Calculated properties

Rb3Co2Ta3O12 (P-62m, no. 189); PBE+U; formation energy -2.56 eV per atom
NiCu3 (R-3m, no. 166), (0001) in-plane biaxial strain of +2%; revTPSS; density of states within about 0.2 eV of the Fermi energy 0.521 states/eV per atom; ⟨v_F⟩ 5.375 10⁵ m/s